Simulation summary

HSE06 hybrid DFT predicts that a (001) slab of Ni3Pt4Ta2 (thickness ≈ 8 Å, indices referred to the ordered cell, Ru substituted for the outermost Ni) has a WF of 4.40 eV.
r²SCAN+D3(BJ)+SOC predicts that the (010) surface of PdPtLa2Mg4 (space group Amm2) (slab thickness = 10.7 Å) has a WF of 3.22 eV.
HSE06 hybrid DFT predicts that the (100) surface of RhCaSi (space group P4/nmm) (slab thickness = 14.3 Å) has a WF of 3.52 eV.
HSE06 hybrid DFT predicts that the (110) surface of In6HgTe4 (space group P-1) (12.1 Å film) (remark: doubtful: this k-mesh is coarse for a metal) has a WF of 4.40 eV.
r2SCAN meta-GGA predicts that the (101) surface of PdFe4Hf5 (space group P4/mmm) (slab thickness = 9.1 Å) (remark: doubtful) has a WF of 4.05 eV.
r²SCAN+rVV10 gives the (10-10) surface of Al3NiCa3Si2 (space group P-62m) (slab thickness = 5.9 Å) a WF of 3.41 eV.
WC gives a (100) slab of PdRhLaP2 (slab thickness of about 8 Å, surface indexed in the ordered cell) a WF of 3.95 eV.
HSE06 hybrid DFT gives the (110) surface of ScZrRuCo (space group F-43m) (6.7 Å film) a WF of 4.11 eV.
r2SCAN meta-GGA gives the (0001) surface of Pt4B (space group R-3m) (slab thickness = 10.5 Å) a WF of 5.46 eV.
r2SCAN meta-GGA predicts that the (11-20) surface of Co4Pd (space group R-3m) (5.1 Å film) has a WF of 4.47 eV.
GGA-PBEsol gives a (11-20) slab of Zr4GeC2As (~8 Å thick, outermost Zr replaced by Hf) a WF of 3.81 eV.
r2SCAN meta-GGA gives the (110) surface of AlAgZr (space group I4mm) (slab thickness = 10.7 Å) a WF of 3.99 eV.
rVV10 gives a sheet of TaWS3Se (space group Pm) (3 layers) (remark: doubtful) a WF of 5.66 eV.
r2SCAN meta-GGA predicts that the (001) surface of AgCaGe2 (space group Pnma) (slab thickness = 11.1 Å) has a WF of 3.94 eV.
TM gives the (010) surface of Al3Au2IrZrHf2 (space group Amm2) (slab thickness = 5.8 Å) a WF of 3.64 eV.
mBEEF gives a (10-11) slab of SnFe3Ge (slab thickness of about 8 Å, surface indexed in the ordered cell) a WF of 4.72 eV.
r2SCAN meta-GGA predicts that the (100) surface of Co2CaBP (space group I4mm) (slab thickness = 3.6 Å) has a WF of 3.35 eV.
HSE06 hybrid DFT gives a (100) film of YNi2Sb2 (about 9 Å thick (on the ordered crystal's own axes)) a WF of 4.26 eV.
GGA-PBEsol gives the (110) surface of HfCu2 (space group I4/mmm) (11.5 Å film) a WF of 4.43 eV.
DFT-LDA gives the (110) surface of ZnAuPdSc (space group F-43m) (slab thickness = 6.8 Å) a WF of 3.91 eV.
HSE06 hybrid DFT predicts that a (110) slab of AlOs (~11 Å thick, outermost Os replaced by Fe) (remark: doubtful: the cells may be in different spin or electronic states, so their differences needn't come from the stated change) has a WF of 4.89 eV.
r2SCAN meta-GGA gives the (100) surface of Ca2Pd2Cu (space group Fdd2) (7.2 Å film) a WF of 3.31 eV.
MS1 predicts that antimony on the selenium site in a sheet of Sn2ZrSe6 (1-in-24 replacement) (remark: doubtful) has a WF of 5.38 eV.
GGA-PBEsol predicts that the (110) surface of L10 FeNi (space group P4/mmm) (7.0 Å film) has a WF of 4.73 eV.
r2SCAN meta-GGA predicts that a (100) film of V2WSi2 (about 10 Å thick (on the ordered crystal's own axes)) has a WF of 4.70 eV.
r2SCAN meta-GGA gives the (10-10) surface of PdZrSi (space group P-62m) (slab thickness = 5.7 Å) a WF of 3.31 eV.
r2SCAN meta-GGA gives the (001) surface of CuAu4 (space group I4/mmm) (slab thickness = 9.7 Å) a WF of 5.14 eV.
r2SCAN meta-GGA predicts that the (10-11) surface of Hf3Sc2N4 (space group P-3m1) (slab thickness = 8.1 Å) has a WF of 3.36 eV.
HSE06 hybrid DFT predicts that the (110) surface of TiMnRhGe (space group F-43m) (8.4 Å film) (remark: doubtful) has a WF of 4.54 eV.
HISS gives a (100) slab of Zn4Ni2Y (thickness ≈ 10 Å, indices referred to the ordered cell, Mg substituted for the outermost Zn) a WF of 3.66 eV.
optB88-vdW predicts that the (010) surface of IrY2Si (space group Amm2) (slab thickness = 6.2 Å) has a WF of 3.28 eV.
GGA-PBEsol predicts that the (100) surface of Ga3Ni2Ca2 (space group C2/m) (slab thickness = 13.4 Å) has a WF of 3.25 eV.